Simulation summary

When the complex formed by substitutional P on the Si site and C on the Si site in 4H-SiC (4H polytype, charge 0, spin 1/2, on the quasi-cubic site of Si and the quasi-cubic site of Si, about C1 symmetry, nucleus: Si with 4 C at 1.88 to 1.90 Å, 2.68 Å from the atom with the most spin) is calculated with HSE06 (remark: this charge is never the stable one; the isotropic part lacks core polarization), the ²⁹Si HFC Axx (principal value of smallest magnitude) is -38.6 MHz, the median-magnitude eigenvalue of A(²⁹Si) is -39.6 MHz and the ²⁹Si HF tensor principal value Aii (largest in magnitude) is -47.1 MHz.